r2SCAN on HSE06 geometries run on diamond cubic Si (Fd-3m), In on Si's site next to interstitial Fe, charge 0, spin 3/2, about C2v symmetry, nucleus: Si with 3 Si at 2.33 to 2.34 Å, 1 Fe at 2.45 Å and 1 In at 2.62 Å, 2.45 Å from the atom with the most spin, mean of 2 alike (remark: the isotropic part lacks core polarization) finished: ²⁹Si isotropic hyperfine coupling constant = -6.11 MHz, ²⁹Si anisotropic HFCC A_aniso (A∥ = A_iso + 2A_aniso) = -2.93 MHz